Simulation summary

Crystal & Space group & System & Functional & Result \\
\hline
Ag$_3$AsO$_4$ & #218 & Ni dopant on an As site ($\mathrm{Ni_{As}}$), 1 in 4 & GGA-PBEsol & electronic DOS in a window of about ±0.4 eV centered on the Fermi energy 0.431 states/eV per atom; spin polarization P close to the Fermi level -11.86 %; total magnetization of the cell 4.941 μ_B; highest spin magnetic moment among all atomic sites 1.775 μ_B \\
Al$_4$TaTi & #63 & - & WC & electronic DOS in a window of about ±0.4 eV centered on the Fermi energy 0.451 states/eV per atom \\
GaInTe$_2$ & #156 & Tl dopant on an In site ($\mathrm{Tl_{In}}$) (site 1 of 4), 8.33% Tl & rev-vdW-DF2 & electronic DOS in a window of about ±0.4 eV centered on the Fermi energy 0.054 states/eV per atom \\
GaBa$_3$O$_5$ & #140 & neutral O vacancy defect ($\mathrm{Vac_{O}}$) (6-fold site), 36-atom cell & GGA-PBEsol & electronic DOS in a window of about ±0.4 eV centered on the Fermi energy 0.651 states/eV per atom \\